Simulation summary

- β-Ga₂O₃:I (C2/m) with [I] = 1.6×10²¹ cm⁻³ (2.78% of the O sites), periodic array of neutral dopants, site beside 3 Ga (1 of them tetrahedral), at the undoped r2SCAN lattice, no spin-orbit coupling: HSE06 on r²SCAN geometries (remark: not checked against measurements; forms that distort the whole host were lower) EF relative to the CB edge (undoped host, equal number of excess electrons, jellium countercharge) 1.434 eV